Simulation summary

1. orthorhombic C1 N2 Nb1 Ti2(010) surface in Imm2, slab thickness = 4.3 Å: DFT-PBEsol (remark: doubtful) density of states within about 0.2 eV of the Fermi level 0.460 states/eV per atom
2. orthorhombic hafnium vanadium oxide HfVO4(010) surface in Cmmm, slab thickness = 10.0 Å: DFT-PBE (remark: doubtful) density of states within about 0.2 eV of the Fermi level 0.344 states/eV per atom, spin polarisation near the Fermi level 100 %
3. tetragonal cobalt nickel silicide CoNiSi4 in P4/mmm: DFT-PBE density of states within about 0.2 eV of the Fermi level 0.198 states/eV per atom
4. orthorhombic molybdenum iron boride MoFe2B4(001) surface in Immm, slab thickness = 6.2 Å: DFT-PBEsol density of states within about 0.2 eV of the Fermi level 0.577 states/eV per atom, spin polarisation near the Fermi level -26.16 %, largest spin moment on one atom 1.450 μB
5. monoclinic intermetallic Pd2Ni3(100) surface in C2/m, slab thickness = 11.2 Å: DFT (LDA) density of states within about 0.2 eV of the Fermi level 1.648 states/eV per atom, spin polarisation near the Fermi level -75.83 %, largest spin moment on one atom 0.785 μB
6. hexagonal I1 Mo1 P1 in P63mc, atomically thin sheet, layer number N = 1: DFT (LDA) (remark: doubtful) density of states within about 0.2 eV of the Fermi level 0.518 states/eV per atom
7. D023-ZrGa3(100) surface, slab thickness = 6.0 Å: DFT-r2SCAN density of states within about 0.2 eV of the Fermi level 0.381 states/eV per atom
8. MoP in P-6m2, (11-20) surface, 6.4 Å film: DFT (LDA) density of states within about 0.2 eV of the Fermi level 0.732 states/eV per atom
9. hexagonal lutetium gold germanide LuAuGe(11-20) surface in P63mc, slab thickness = 6.5 Å: DFT-r2SCAN density of states within about 0.2 eV of the Fermi level 0.474 states/eV per atom
10. orthorhombic vanadium tungsten nitride VWN2(100) surface in Imm2, slab thickness = 8.4 Å: DFT-r2SCAN density of states within about 0.2 eV of the Fermi level 0.368 states/eV per atom
11. Hf2S in P63/mmc: vdW-DF-cx density of states within about 0.2 eV of the Fermi level 0.429 states/eV per atom
12. 2H-VS2: rev-vdW-DF2 density of states within about 0.2 eV of the Fermi level 0.570 states/eV per atom, spin polarisation near the Fermi level -29.65 %, largest spin moment on one atom 0.671 μB
13. orthorhombic iron nickel boride FeNiB2(010) surface in Pmc21, slab thickness = 3.9 Å: DFT-PBEsol density of states within about 0.2 eV of the Fermi level 0.525 states/eV per atom, spin polarisation near the Fermi level -33.81 %, largest spin moment on one atom 1.747 μB
14. FeB-type LaSi in Pnma, (010) surface, 6.0 Å film: WC density of states within about 0.2 eV of the Fermi level 1.087 states/eV per atom
15. monoclinic bismuth tantalum selenide BiTaSe4 in Cm, atomically thin sheet, layer number N = 1: DFT-PBE density of states within about 0.2 eV of the Fermi level 0.272 states/eV per atom
16. rock-salt YBi in Fm-3m, (001) surface, 18.7 Å film: DFT-r2SCAN density of states within about 0.2 eV of the Fermi level 0.089 states/eV per atom
17. NaCl-type LuBi(001) surface, slab thickness = 18.4 Å: vdW-DF-cx density of states within about 0.2 eV of the Fermi level 0.150 states/eV per atom
18. Hf, film with its surfaces parallel to the (10-10) planes, around 11 angstroms thick, outermost hafnium swapped out for zirconium: DFT-PBEsol density of states within about 0.2 eV of the Fermi level 1.390 states/eV per atom
19. B1 InN(001) surface, slab thickness = 14.0 Å: DFT-PBEsol density of states within about 0.2 eV of the Fermi level 0.149 states/eV per atom
20. hcp Cu in P63/mmc, (0001) surface, 19.1 Å film: DFT-PBE density of states within about 0.2 eV of the Fermi level 0.346 states/eV per atom
21. 1T-TiSe2 in P-3m1: DFT (LDA) density of states within about 0.2 eV of the Fermi level 0.311 states/eV per atom, mean Fermi velocity 4.425 10⁵ m/s
22. tetragonal iridium palladium nickel germanide IrPd2NiGe2 in P-4m2: r2SCAN+rVV10 density of states within about 0.2 eV of the Fermi level 0.337 states/eV per atom
23. orthorhombic ordered NiGe0.5Si0.5(010) surface in Pmc21, slab thickness = 16.9 Å: DFT-PBE density of states within about 0.2 eV of the Fermi level 0.436 states/eV per atom
24. body-centered cubic Au: PW91+SOC (remark: doubtful) density of states within about 0.2 eV of the Fermi level 0.288 states/eV per atom
25. hexagonal C1 N2 Ti1 W2 in P-6m2: DFT-r2SCAN density of states within about 0.2 eV of the Fermi level 0.228 states/eV per atom
26. intermetallic Cu2Al3, film with its surfaces parallel to the (0001) planes, ≈10-Å-thick layer: DFT-PBE density of states within about 0.2 eV of the Fermi level 0.374 states/eV per atom
27. Ta2NbN3, (10-10) film, about 14 Å thick (on the ordered crystal's own axes), with P for the outermost N: DFT (LDA) density of states within about 0.2 eV of the Fermi level 0.357 states/eV per atom
28. hexagonal tungsten chromium phosphide WCr2P3(11-20) surface in P-6m2, slab thickness = 7.8 Å: DFT-PBE (remark: doubtful) density of states within about 0.2 eV of the Fermi level 1.132 states/eV per atom
29. orthorhombic tantalum nickel silicide TaNiSi2(100) surface in Pmn21, slab thickness = 6.1 Å: rev-vdW-DF2 density of states within about 0.2 eV of the Fermi level 0.573 states/eV per atom
30. Ge2SbAuTe5 in P3m1: DFT-r2SCAN density of states within about 0.2 eV of the Fermi level 0.597 states/eV per atom
31. Mo(110) surface, slab thickness = 15.6 Å: DFT-r2SCAN density of states within about 0.2 eV of the Fermi level 0.709 states/eV per atom
32. CoAl, (110) film, about 10 Å thick: DFT-PBEsol density of states within about 0.2 eV of the Fermi level 0.596 states/eV per atom